Simulation summary

## Ga2AlSb3 (space group I-4m2)
PET-MAD-S 1.6+D3(BJ) (machine-learned potential) results
κ_l,avg (300 K): 37.49 W m-1 K-1
lattice thermal conductivity κ_⊥ (normal to c) at 300 K: 40.67 W m-1 K-1
average lattice thermal conductivity of the isotopically pure crystal at 300 K: 38.22 W m-1 K-1

## ordered Sc0.5Al0.5N (space group P-4m2, tetragonal)
PBEsol results
remark: doubtful
κ_l,avg (300 K): 83.47 W m-1 K-1
lattice thermal conductivity κ_⊥ (normal to c) at 300 K: 96.88 W m-1 K-1
κ_L,c(300 K): 56.64 W m-1 K-1
average lattice thermal conductivity of the isotopically pure crystal at 300 K: 83.53 W m-1 K-1

## GaBPSb (space group P3m1), +2% biaxial strain in the (0001) plane
PET-OMAD-S (machine-learned potential) results
κ_l,avg (300 K): 51.65 W m-1 K-1
lattice thermal conductivity κ_⊥ (normal to c) at 300 K: 56.98 W m-1 K-1
κ_L,c(300 K): 40.99 W m-1 K-1
average lattice thermal conductivity of the isotopically pure crystal at 300 K: 54.46 W m-1 K-1

## MgAl2O4 spinel (space group Fd-3m)
PET-OMat-S (machine-learned potential) results
κ_l,avg (300 K): 29.09 W m-1 K-1
average lattice thermal conductivity of the isotopically pure crystal at 300 K: 29.47 W m-1 K-1
experimental value: thermal conductivity = 0.15 W/(cm K), or 15 W/(m K) (spinel, single crystal, 298 K)

## SrMg2As2 (space group P-3m1)
PET-OMAD-S (machine-learned potential) results
κ_l,avg (300 K): 6.419 W m-1 K-1
lattice thermal conductivity κ_⊥ (normal to c) at 300 K: 6.451 W m-1 K-1
κ_L,c(300 K): 6.353 W m-1 K-1
average lattice thermal conductivity of the isotopically pure crystal at 300 K: 6.481 W m-1 K-1

## BaF3Li (space group Pm-3m, cubic), uniaxial strain ε = +1% along [001]
PET-OMat-S (machine-learned potential) results
κ_l,avg (300 K): 2.025 W m-1 K-1
lattice thermal conductivity κ_⊥ (normal to c) at 300 K: 2.127 W m-1 K-1
κ_L,c(300 K): 1.821 W m-1 K-1
average lattice thermal conductivity of the isotopically pure crystal at 300 K: 2.033 W m-1 K-1

## KYTe2 (space group R-3m)
PET-MAD-S 1.6 (machine-learned potential) results
κ_l,avg (300 K): 3.179 W m-1 K-1
lattice thermal conductivity κ_⊥ (normal to c) at 300 K: 3.687 W m-1 K-1
κ_L,c(300 K): 2.164 W m-1 K-1
average lattice thermal conductivity of the isotopically pure crystal at 300 K: 3.233 W m-1 K-1

## antifluorite Li2O, biaxial ε_∥ = +1.2%, (111) plane
PBEsol results
remark: doubtful
κ_l,avg (300 K): 18.21 W m-1 K-1
lattice thermal conductivity κ_⊥ (normal to c) at 300 K: 17.58 W m-1 K-1
κ_L,c(300 K): 19.48 W m-1 K-1
average lattice thermal conductivity of the isotopically pure crystal at 300 K: 18.72 W m-1 K-1

## KNa2Sb (space group Fm-3m, cubic), pressurized to 3 GPa
PET-MAD-S 1.6 (machine-learned potential) results
κ_l,avg (300 K): 3.346 W m-1 K-1
average lattice thermal conductivity of the isotopically pure crystal at 300 K: 3.357 W m-1 K-1

## delafossite ScCuO2 (space group R-3m), +3% biaxial strain in the (10-10) plane
PET-MAD-S 1.6 (machine-learned potential) results
κ_l,avg (300 K): 18.82 W m-1 K-1
lattice thermal conductivity κ_⊥ (normal to c) at 300 K: 14.15 W m-1 K-1
κ_L,c(300 K): 28.16 W m-1 K-1
average lattice thermal conductivity of the isotopically pure crystal at 300 K: 19.14 W m-1 K-1

## alpha-rhombohedral B, pressurized to 7.5 GPa
PET-MAD-S 1.6 (machine-learned potential) results
κ_l,avg (300 K): 115.5 W m-1 K-1
lattice thermal conductivity κ_⊥ (normal to c) at 300 K: 111.2 W m-1 K-1
κ_L,c(300 K): 124.1 W m-1 K-1
average lattice thermal conductivity of the isotopically pure crystal at 300 K: 133.0 W m-1 K-1
experimental value: B (rhombohedral, R-3m) at ambient pressure: thermal conductivity = 27 W/(m K) (298 K); B (β-B, R-3m) at ambient pressure: thermal conductivity = 27 W/(m K); B (β-rhombohedral, R-3m) at ambient pressure: thermal conductivity = 27.4 W/(m K) (298 K)

## Be2MgN2 (space group P-3m1, trigonal)
PET-MAD-S 1.6 (machine-learned potential) results
κ_l,avg (300 K): 37.04 W m-1 K-1
lattice thermal conductivity κ_⊥ (normal to c) at 300 K: 42.65 W m-1 K-1
κ_L,c(300 K): 25.80 W m-1 K-1
average lattice thermal conductivity of the isotopically pure crystal at 300 K: 38.89 W m-1 K-1